magnesium zinc selenide (MgZnSe2) (No. 65), 1 + 1 superlattice by TASK → average electron effective mass 0.24 m_0